Calculated properties

Compound & Symmetry & Case & Method & Remark & Result \\
\hline
β-Si3N4(0001) with 6.0 OH and 6.0 NH per nm² & - & C atom (bonded to 3 H and C; C-C 1.54 Å) of intact adsorbed AlEt3, coverage 0.67 per nm² & r²SCAN ΔSCF on r²SCAN+rVV10 geometries & not checked against measurements; the surface is metastable, as it has a lower form & ΔE$_{B}$(C 1s) relative to C bound to 3 H and C in the free Al(C2H5)3 molecule -1.17 eV; ground-state (initial-state) contribution to the C 1s CLS relative to C bonded to 3 H and C in gas-phase AlEt3 -0.28 eV; final-state (screening) contribution to the C 1s binding-energy shift relative to C bonded to 3 H and C in gaseous AlEt3 -0.89 eV \\
monoclinic zirconia & - & complex formed by a gallium dopant on a zirconium site and a hafnium dopant on a zirconium site (Ga$_\text{Zr}$–Hf$_\text{Zr}$), charge 0, spin 1/2, about C1 symmetry, nucleus: O with 3 Zr at 2.05 to 2.21 Å, 2.72 Å from the atom with the most spin & DD-PBE0 on HSE06 geometries & a lower, rearranged state exists; the sign means little, as η is near 1 & ¹⁷O C$_{Q}$ -1.26 MHz \\
ordered In$_{0.5}$Al$_{0.5}$P & P$\bar{4}$m2, no. 115 & iron dopant on an aluminum site (Fe$_\text{Al}$), under the most favourable growth conditions for the dopant, Δμ_Fe = -0.14 eV and Δμ_Al = -0.74 eV relative to the elemental phases & r²SCAN with HSE06 band edges & not converged with the cell's size; not checked against measurements & defect formation energy at the valence band maximum (q = +1) 1.45 eV \\
the gas-phase protolysis AlH(CH3)2 + HN(CH3)2 → Al(N(CH3)2)(CH3)2 + H2 & - & - & ωB97X-D3(BJ) & - & entropy of activation at 298 K with respect to the free reactants (singlet channel, 1 bar standard state) -172.8 J/(mol K); change in zero-point energy on going from the free reactants to the singlet transition state -5.2 kJ/mol \\
wurtzite zinc oxide & - & osmium dopant on a zinc site (Os$_\text{Zn}$), charge +1, spin 3/2, about Cs symmetry, nucleus: Os with 5 O at 1.96 to 2.25 Å, part of the defect and with the most spin & DD-PBE0 on HSE06 geometries & transition-metal guests' couplings missed their lab check; the ground state is unsure; the orbital term is left out, and may be large; the isotropic part lacks core polarization & dipolar hyperfine coupling constant T of ¹⁸⁹Os (A$_{∥}$ = A$_{iso}$ + 2T) 32.1 MHz \\
Mn_n cluster (n = 4) on silylated α-cristobalite SiO$_{2}$(101) (OSiMe3 coverage 2.4 nm⁻², OH coverage 2.4 nm⁻²) & - & energetically preferred flat adsorption geometry & r²SCAN+rVV10 & the flat form may be barely stable, or a saddle; the flat form isn't level & minimum Mn–Mn distance within the cluster 2.73 Å; shortest distance to a surface H atom 2.71 Å; sum of the Bader charges of the cluster atoms 0.14 e; μ$_{spin}$(cluster), Hirshfeld 9.8 μB; adhesion energy relative to the free cluster frozen in its supported geometry (positive = bound) 0.46 eV \\
H$_{2}$ adsorbate on the Si-terminated (011) surface of IrSi (axis setting b < a < c) precovered with 15.3 Si atoms per nm² & - & periodic surface cell of 1.57 square nanometres & optB88-vdW//rev-vdW-DF2 & the same calculation in rev-vdW-DF2 missed its lab check on clean surfaces; a stray imaginary mode, so a lower structure may lie near; the layer is metastable & adsorption energy (negative values indicate binding) -0.09 eV; change in E$_{ads}$ with respect to the pristine surface (positive = less strongly bound) -0.03 eV \\
m-hafnium oxide & - & complex formed by a titanium dopant on a hafnium site and a missing oxygen atom (Ti$_\text{Hf}$–v$_\text{O}$), 4-coordinate O site, mean O–Hf bond length 2.20 Å, spin-only moments 1 μB (charge -1) and 2 μB (charge -2) & r²SCAN & the host also self-traps holes; such energies were too low in their lab check & photon energy of vertical emission on hole capture at charge -2, if radiative 3.62 eV \\
NH$_{3}$ substituting for S in freestanding monolayer 2H-WS$_{2}$ & - & - & r²SCAN+rVV10 & the same atoms are lower as another defect; not checked against measurements & formation energy when neutral (from N2 gas, H2 gas and α-S) 2.05 eV \\
diamond (carbon) & - & substitutional silver impurity (Ag$_\text{C}$), charge +1, spin 1, about C3v symmetry, nucleus: C with 3 C at 1.50 Å and 1 Ag at 1.90 Å, 3.03 Å from the atom with the most spin & HSE06 & - & ¹³C isotropic hyperfine parameter a$_{iso}$ -5.79 MHz; dipolar part of the ¹³C hyperfine interaction, (A∥ − A$_{iso}$)/2 -4.68 MHz; ∫(ρ↑ − ρ↓) dV over the atom's Voronoi cell -0.069 electrons; spin-up minus spin-down s occupation in the atom's PAW sphere -0.003 electrons; atomic p spin population ρ$_{p}$ (PAW sphere) -0.049 electrons \\
reaction H$_{2}$O$_{2}$* → 2 OH* on Ir(111) precovered with 1.9 (EtCp) per nm² & - & periodic surface cell of 1.61 square nanometres & harmonic transition-state theory on optB88-vdW//rev-vdW-DF2 & the same calculation in rev-vdW-DF2 missed its lab check on clean surfaces' barriers & log10 of the forward rate constant in s⁻¹ at 200 °C 12.8; log10 of the forward rate constant in s⁻¹ at 300 °C 12.8; log10 of the forward rate constant in s⁻¹ at 400 °C 12.9; 300 °C reverse rate constant per site at unit coverages, log10(k/s⁻¹) -9.4 \\
gaseous SiMe3(acac) & - & name: (acetylacetonato)trimethylsilane & G0W0@ωB97X-D3(BJ)//ωB97X-D3(BJ) & - & IE of occupied level 19, numbered from the top with degenerate levels merged 15.9 eV; IE of occupied level 20, numbered from the top with degenerate levels merged 16.7 eV; IE of occupied level 21, numbered from the top with degenerate levels merged 18.3 eV; IE of occupied level 22, numbered from the top with degenerate levels merged 19.8 eV \\